Simulation summary

Formula & Space group & Case & Method & Remark & Electron affinity (EA) [eV] \\
\hline
Ba2AgSbO6 & I4/m & (100) surface plane, 5.6 Å thick film & r2SCAN meta-GGA & - & 5.20 \\
half-Heusler LuPtSb & F-43m & (110) surface, 6.8 Å film & HISS & - & 3.83 \\
Ga4AlN2P3 & R3m & (11-20) surface plane, 7.2 Å thick film & DFT-LDA & - & 4.55 \\
PbHfO3 & C2/m & (110) surface, 7.5 Å film & r2SCAN meta-GGA & - & 2.16 \\
ZnSnAsSb & Cc & (010) surface plane, 4.3 Å thick film & r2SCAN meta-GGA & - & 4.23 \\
Ba2CN2I2 & C2/m & (010) surface plane, 4.7 Å thick film & r2SCAN+SOC & - & 1.68 \\
Sr2CuFeO3S & P4/nmm & (100) surface, 7.7 Å film & r2SCAN meta-GGA & - & 3.37 \\
AlAsSiS & P3m1 & two-dimensional crystal, 2-layer slab & HSE06+D3 & doubtful & 4.55 \\
RbLiHgF6 & P312 & (11-20) surface plane, 8.1 Å thick film & DFT (PBEsol) & doubtful: the smearing may have much effect on the result & 7.50 \\
La2Ni2O5 & P42/m & (101) surface, 8.3 Å film & DFT (PBEsol) & doubtful: the cell isn't fully relaxed & 3.78 \\
MgSnSi2O6 & R3 & two-dimensional crystal, 2-layer slab & r2SCAN-L & doubtful & 0.70 \\
KCNSe & P21/c & (010) surface, 11.2 Å film & HSE06 hybrid DFT & - & 1.44 \\